DFT results

[RPBE] NbN [Fm-3m], under [221] uniaxial tensile stress (remark: in r2SCAN the structure is unstable, or nearly so, even before it's strained): true tensile stress (at 10.6% tensile strain) = 13.1 GPa, true tensile stress (at 11.2% tensile strain) = 13.5 GPa, true tensile stress (at 12.5% tensile strain) = 15.8 GPa
[r²SCAN+rVV10] one Zn atom on free-standing monolayer 1H-MoTe2 with two Te vacancies, one in each face and as close as they can be, where it lands: Bader charge of Zn = 0.18 e, Hirshfeld moment of Zn = 0.00 μB, net spin moment = 0.0 μB, shortest Zn-Mo distance = 2.56 Å